First-principles data

Crystal & Space group & Case & Method & Remark & Result \\
\hline
Cu2ZnGeTe4 & I-4 & Zn on Ge's site, in the growth that favours it most & r2SCAN+rVV10 with HSE06 band edges & further charges may be stable & formation energy with Fermi level at valence band top (charge 0) 1.02 eV; formation energy with Fermi level at valence band top (charge -1) 1.08 eV; formation energy with Fermi level at valence band top (charge -2) 1.34 eV \\
double perovskite Y$_2$CoRuO$_6$ & - & (010) face, outermost layer 2 O, subsurface Y & r2SCAN+U & - & surface energy 1.6 J/m2 \\
HgAl2S4 & I-4 & (100) surface, ending in half a plane of S over half a plane of S and HgAl2, from the bulk band edges & r2SCAN & - & ionization potential 7.5 eV \\
orthorhombic AgPdRhO$_4$ & Imma & (001) face, outermost layer half a plane of Ag, subsurface 2 O, from the bulk band edges & HSE06 & - & ionization potential 5.6 eV \\